Simulation summary

- In/Ta co-doped orthorhombic Pbcn HfO2 with 6.25% In and 6.25% Ta on the cation sites, unstressed, disorder represented by a single Hf28In2Ta2O64 quasirandom cell: r²SCAN+rVV10 (remark: not checked against measurements) energy relative to the polar orthorhombic Pca2_1 phase 47.7 meV per formula unit
- antipolar orthorhombic (Pbca) HfO2 with Ce on 6.25% of the cation sites, with the dopants filling adjacent cation planes in turn, normal to the polar phase's c axis, stress-free, Hf30Ce2O64 cell: HSE06 on r²SCAN+rVV10 geometries (remark: not checked against measurements) highest occupied state relative to that of the ferroelectric Pca2_1 phase (anion alignment) -0.12 eV, ΔE_CBM vs polar Pca21 phase (anion alignment) -0.03 eV